Calculations on Ag3BaPd2 [P6/mmm, hexagonal] with r2SCAN meta-GGA yield an elastic tensor component C11 of 113 GPa, an elastic tensor component C12 of 59.3 GPa, an elastic tensor component C13 of 62.8 GPa, an elastic tensor component C33 of 154 GPa and an elastic tensor component C44 of 38.0 GPa.

With r2SCAN meta-GGA, we obtain for Ga2In4Sr [Cmmm, orthorhombic] (remark: elastically unstable) an elastic tensor component C44 of -7.8 GPa, an elastic tensor component C55 of 4.3 GPa and an elastic tensor component C66 of -6.5 GPa.